Simulation summary

amorphous oxide with a metal composition of In:Ga:Zn = 1:1:2, In atom (bonded to 5 O; to 6 O without the defect; 3.28 Å from the defect) at an O vacancy (charge +2; the missing O was bonded to 2 In and 2 Zn; nearest metals Zn at 1.7 Å, In at 2.6 Å, Ga at 3.0 Å, Zn at 3.1 Å and Zn at 3.2 Å) by HSE06 on r²SCAN geometries (remark: such values missed their lab check, which had only other elements; a learned potential made the glass; includes a lasting rearrangement of the glass) => ¹¹⁵In nuclear quadrupole coupling constant (C_Q) 201 MHz
amorphous oxide with a metal composition of In:Ga:Zn = 2:1:1, In atom (bonded to 5 O; 2.70 Å from the defect) at an O vacancy (charge +2; the missing O was bonded to 2 In and 2 Zn; nearest metals Zn at 1.8 Å, Zn at 2.1 Å, In at 2.3 Å, In at 2.7 Å and Ga at 3.3 Å) by r2SCAN meta-GGA (remark: such values missed their lab check, which had only other elements; a learned potential made the glass; includes a lasting rearrangement of the glass) => ¹¹⁵In nuclear quadrupole coupling constant (C_Q) -193 MHz, asymmetry η_Q of the quadrupole coupling tensor 0.11
low-density a-InGaZnO4 model with ρ = 5.24 g·cm⁻³, In atom (bonded to 5 O; 2.57 Å from the defect) at interstitial H (charge +1; as a hydroxyl; nearest metals Zn at 2.4 Å, In at 2.6 Å, Zn at 2.6 Å, Zn at 2.8 Å and In at 2.9 Å) by LAK on r²SCAN geometries (remark: such values missed their lab check, which had only other elements; a learned potential made the glass) => ¹¹⁵In nuclear quadrupole coupling constant (C_Q) 243 MHz
indium gallium oxide (amorphous, 3 In per 1 Ga), In atom (bonded to 5 O; 3.49 Å from the defect) at an O vacancy (charge 0; the missing O was bonded to 1 In and 2 Ga; nearest metals Ga at 1.6 Å, Ga at 1.9 Å, In at 2.0 Å, Ga at 3.2 Å and In at 3.2 Å) by LAK on r²SCAN geometries (remark: such values missed their lab check, which had only other elements; a learned potential made the glass) => ¹¹⁵In nuclear quadrupole coupling constant (C_Q) 241 MHz
amorphous oxide with a metal composition of In:Ga:Zn = 2:2:1, In atom (bonded to 6 O at 2.06 to 2.45 Å) (the lower in coupling of 2 such), defect-free, melt-quenched sample 6 by r2SCAN meta-GGA (remark: such values missed their lab check, which had only other elements; a learned potential made the glass) => ¹¹⁵In nuclear quadrupole coupling constant (C_Q) -197 MHz, asymmetry η_Q of the quadrupole coupling tensor 0.75
amorphous oxide with a metal composition of In:Ga:Zn = 1:2:1, In atom (bonded to 5 O; 3.91 Å from the defect) at an O vacancy holding one H (charge -1; as H on metal; the missing O was bonded to 1 In and 2 Ga; nearest metals In at 1.6 Å, Ga at 1.7 Å, Ga at 2.0 Å, Zn at 3.4 Å and In at 3.8 Å) by r2SCAN meta-GGA (remark: such values missed their lab check, which had only other elements; a learned potential made the glass; metals trap two of the electrons, and in HSE06 such forms are almost never as stable as charge +1) => ¹¹⁵In nuclear quadrupole coupling constant (C_Q) -281 MHz, asymmetry η_Q of the quadrupole coupling tensor 0.41
amorphous oxide with a metal composition of In:Ga:Zn = 4:2:3, In atom (neighbours O at 2.10, 2.19, 2.28, 2.32 and 2.42 Å; H at 1.77 Å; nearest metal Ga at 3.10 Å; 1.77 Å from the defect) at interstitial H (charge -1; as H on metal; nearest metals In at 1.8 Å, In at 2.2 Å, Zn at 2.4 Å, In at 2.5 Å and In at 3.1 Å) by LAK on r²SCAN geometries (remark: such values missed their lab check, which had only other elements; a learned potential made the glass; usually not the lowest form at this charge) => ¹¹⁵In nuclear quadrupole coupling constant (C_Q) -389 MHz, asymmetry η_Q of the quadrupole coupling tensor 0.26
amorphous In-Ga-Zn oxide (In:Ga:Zn = 5:1:3), In atom (bonded to 6 O at 2.12 to 2.35 Å), defect-free, quenched sample 1 by r2SCAN meta-GGA (remark: such values missed their lab check, which had only other elements; a learned potential made the glass) => ¹¹⁵In nuclear quadrupole coupling constant (C_Q) -149 MHz, asymmetry η_Q of the quadrupole coupling tensor 0.37
amorphous oxide with a metal composition of In:Ga:Zn = 3:1:1, In atom (bonded to 5 O; 3.47 Å from the defect) at an O vacancy (charge +2; the missing O was bonded to 2 In and 2 Zn; nearest metals Zn at 2.2 Å, In at 2.4 Å, In at 2.5 Å, Zn at 2.7 Å and Ga at 3.4 Å) by HSE06 on r²SCAN geometries (remark: such values missed their lab check, which had only other elements; a learned potential made the glass) => ¹¹⁵In nuclear quadrupole coupling constant (C_Q) 221 MHz
amorphous In2O3, In atom (bonded to 5 O; 3.29 Å from the defect) at interstitial H (charge -1; as a hydroxyl; nearest metals In at 2.6 Å, In at 2.7 Å, In at 2.7 Å, In at 3.2 Å and In at 3.2 Å) by LAK on r²SCAN geometries (remark: such values missed their lab check, which had only other elements; a learned potential made the glass; it may ionize in a larger cell; metals trap two of the electrons, and in HSE06 such forms are almost never as stable as charge +1; includes a lasting rearrangement of the glass) => ¹¹⁵In nuclear quadrupole coupling constant (C_Q) 298 MHz
amorphous oxide with a metal composition of In:Ga:Zn = 10:1:1, In atom (bonded to 5 O; 2.53 Å from the defect) at interstitial H (charge -1; as a hydroxyl; nearest metals In at 2.4 Å, In at 2.5 Å, In at 2.5 Å, In at 2.6 Å and In at 3.1 Å) by r2SCAN meta-GGA (remark: such values missed their lab check, which had only other elements; a learned potential made the glass; it may ionize in a larger cell; metals trap two of the electrons, and in HSE06 such forms are almost never as stable as charge +1; includes a lasting rearrangement of the glass) => ¹¹⁵In nuclear quadrupole coupling constant (C_Q) 328 MHz, asymmetry η_Q of the quadrupole coupling tensor 0.55
amorphous In-Zn oxide (In:Zn = 1:5), In atom (bonded to 4 O; to 5 O without the defect; 2.10 Å from the defect) at an O vacancy holding two H (charge +2; as one H on metal and a hydroxyl; the missing O was bonded to 3 In; nearest metals In at 2.1 Å, In at 2.2 Å, In at 2.9 Å, Zn at 3.5 Å and In at 3.6 Å) by LAK on r²SCAN geometries (remark: such values missed their lab check, which had only other elements; a learned potential made the glass) => ¹¹⁵In nuclear quadrupole coupling constant (C_Q) -421 MHz